Simulation summary

Task: estimate the r2SCAN+rVV10 result for the reaction AsH3(g) → AsH2* + H* (dissociative adsorption) at the two atoms of one dimer (bare Ge and bare Ge) on 2×1-reconstructed clean Ge(001) surface at −1.5% biaxial in-plane strain (in-plane supercell area 2.48 nm²).
Answer: transition-state interatomic distance of the As–Ge bond made in the reaction 2.47 Å, transition-state interatomic distance of the H–Ge bond made in the reaction 2.00 Å, TS bond length of the As–H bond that is cleaved 1.70 Å and lower bound on the imaginary vibrational wavenumber of the transition state 849 cm^-1

Q: What does r2SCAN+rVV10 give for the reaction AsH3(g) + H* → AsH2* + H2(g) (exchange with a surface group; the two bonds swap partners) at a surface Ge atom next to Ge on H-terminated Si(001)-(2×1) (in-plane supercell area 2.36 nm²)?
A: The transition-state interatomic distance of the As–Ge bond made in the reaction is 3.04 Å, the transition-state interatomic distance of the H–H bond made in the reaction is 0.89 Å, the TS bond length of the As–H bond that is cleaved is 1.90 Å, the TS bond length of the Ge–H bond that is cleaved is 1.94 Å and the lower bound on the imaginary vibrational wavenumber of the transition state is 711 cm^-1.